Calculated properties

Within DFT (PBE), the (11-20) ordered In0.5Al0.5P surface [R3m] (9.9 Å thick) is found to have a valence band maximum below the vacuum level of 5.30 eV. The (100) surface of CoPtGeSi [Pmn21] (3.5 Å film) was studied in optB86b-vdW (remark: doubtful: it includes the strain energy of another functional's geometry), where its surface energy equals 1.56 J/m^2. the (001) BiGaRu2 surface [P2_1] (5.1 Å thick) was studied in DFT (PBEsol), where its nearest-neighbor distance averaged over all atoms equals 2.539 angstrom, its film thickness (nucleus to nucleus) equals 4.014 angstrom and its min. internuclear distance equals 2.462 angstrom. A (001) slab of moganite (SiO2) (13.7 Å thick) was studied in SevenNet-0+D3(BJ) (machine-learned potential), where its surface energy equals 2.22 J/m^2. In experiments on SiO2 (amorphous), the mean surface energy is 0.26 J/m² (296 K, total surface energy (enthalpy), heat of solution). Within DFT (PBEsol), phosphorus on the carbon site (P(C)) (next to 3 Ta and 3 Ti) in NbTaTiC3 [P3m1] (P doping level: 16.7%) is found to have a cell parameter a of 3.150 angstrom, a lattice constant c of 7.998 angstrom, an average distance from the dopant site to its 6 nearest neighbors of 2.560 angstrom and a relative change in mean atomic volume of 7.553 %. NiPdPtFe3 [Amm2] was studied in DFT (PBEsol), where its cell parameter a equals 3.686 angstrom, its unit cell dimension b equals 3.698 angstrom, its lattice constant c equals 10.99 angstrom, its mass per unit volume equals 11.70 g/cc, its nearest-neighbor distance averaged over all atoms equals 2.556 angstrom and its min. internuclear distance equals 2.551 angstrom. Within r2SCAN meta-GGA, a (100) film of Y2Ni2Ge (about 8 Å thick (on the ordered crystal's own axes), with Co for the outermost Ni) is found to have a calculated energy band gap of 0.00 eV. Within DFT-LDA, MnNa6Te4 [P6_3mc] is found to have a highest spin moment of any atom of 3.981 μ_B.